Calculated properties

Formula & Symmetry & Case & Theory & Remark & Isotropic ²⁹Si hyperfine parameter A_iso [MHz] & A_dip(²⁹Si) (A∥ = A_iso + 2A_dip) [MHz] \\
\hline
diamond cubic Si & Fd-3m, No. 227 & Te-Al pair (Te_Si–Al_Si), charge 0, spin 1/2, about C3v symmetry, nucleus: Si with 3 Si at 2.34 Å and 1 Te at 2.62 Å, with the most spin, mean of 3 alike & HSE06 hybrid DFT & the cell is far too small for this state; the isotropic part lacks core polarization & -11.8 & -8.72 \\
Si2N2O & Cmc21 & Ni on Si's site, charge -1, spin 3/2, about C1 symmetry, nucleus: Si with 1 O at 1.63 Å and 3 N at 1.68 to 1.73 Å, 3.0 Å from the atom with the most spin & r²SCAN on HSE06 geometries & the isotropic part lacks core polarization & 1.91 & -0.40 \\
HfSiO4 & I4_1/amd, No. 141 & Ti on the Hf site, charge -1, spin 1/2, about D2d symmetry, nucleus: Si with 4 O at 1.61 to 1.63 Å, 2.97 Å from the atom with the most spin, mean of 2 alike & HSE06 hybrid DFT & the isotropic part lacks core polarization & -0.61 & -0.54 \\
4H-SiC & - & pair made of a missing Si atom and vanadium on the Si site, 4H polytype, charge -1, spin 1, on the hexagonal site of Si and the quasi-cubic site of Si, about Cs symmetry, nucleus: Si with 4 C at 1.83 to 1.90 Å, 3.7 Å from the atom with the most spin, mean of 2 alike & HSE06 hybrid DFT & the isotropic part lacks core polarization & 12.0 & 0.10 \\
α-quartz SiO2 & P3_221, No. 154 & Na-Zr pair (Na_i–Zr_Si), charge 0, spin 1/2, about C1 symmetry, nucleus: Si with 4 O at 1.58 to 1.63 Å, 3.32 Å from the atom with the most spin & DD-PBE0 on HSE06 geometries & this charge is never the stable one; the isotropic part lacks core polarization & -9.71 & -0.74 \\
ordered Hf0.5Zr0.5O2 & Pc, No. 7 & Si-C pair (Si_Hf–C_O), polar orthorhombic phase, Hf and Zr in alternate (001) planes, charge -1, spin 1/2, on the O site with 2 Hf and 2 Zr at a mean 2.19 Å, about C1 symmetry, nucleus: Si with 3 O at 1.67 to 1.74 Å and 1 C at 1.87 Å, part of the defect, 1.87 Å from the atom with the most spin & r²SCAN on HSE06 geometries & this charge is never the stable one; the isotropic part lacks core polarization & 42.7 & 1.01 \\
beta-Si3N4 & P6_3/m, No. 176 & Si-C pair (Si_N–C_N), charge +1, spin 1/2, on the N site with 3 Si at a mean 1.73 Å and the N site with 3 Si at a mean 1.73 Å, about C1 symmetry, nucleus: Si with 3 N at 1.71 to 1.72 Å and 1 Si at 2.21 Å, 2.21 Å from the atom with the most spin & r²SCAN on HSE06 geometries & this charge is never the stable one; the isotropic part lacks core polarization & -18.8 & -4.46 \\
zinc-blende GaAs & F-43m & Ga on As's site next to Si on As's site, charge 0, spin 1/2, about C1 symmetry, nucleus: Si with 4 Ga at 2.36 to 2.45 Å, part of the defect, 4.09 Å from the atom with the most spin & PBEsol on HSE06 geometries & sensitive to the k-mesh; the isotropic part lacks core polarization & -0.77 & -1.70 \\
β-Ga2O3 & - & Si-Ca pair (Si_Ga–Ca_Ga), charge +1, spin 1/2, on the Ga site with 4 O at a mean 1.84 Å and the Ga site with 6 O at a mean 2.00 Å, about C1 symmetry, nucleus: Si with 4 O at 1.62 to 1.66 Å, part of the defect, 4.82 Å from the atom with the most spin & DD-PBE0 on HSE06 geometries & the isotropic part lacks core polarization & 0.09 & -0.13 \\
zinc-blende Si0.5Ge0.5 & - & Mn on the Si site, an ordered alloy, charge 0, spin 3/2, about C3v symmetry, nucleus: Si with 4 Ge at 2.37 to 2.40 Å, 4.01 Å from the atom with the most spin, mean of 3 alike & PBEsol on HSE06 geometries & may be spin-contaminated; sensitive to the k-mesh; the isotropic part lacks core polarization & -8.96 & -0.98 \\
baddeleyite-type HfO2 & - & Sr-Si pair (Sr_Hf–Si_Hf), charge -1, spin 1/2, about C1 symmetry, nucleus: Si with 5 O at 1.67 to 1.84 Å, part of the defect, 3.0 Å from the atom with the most spin & r²SCAN on HSE06 geometries & this charge is never the stable one; the isotropic part lacks core polarization & 20.1 & -0.39 \\
alpha-Al2O3 & R-3c & Si on Al's site next to Zr on Al's site, charge +1, spin 1/2, about C1 symmetry, nucleus: Si with 6 O at 1.69 to 1.91 Å, part of the defect, 3.31 Å from the atom with the most spin & r²SCAN on HSE06 geometries & this charge is never the stable one; the isotropic part lacks core polarization & -83.5 & -1.90 \\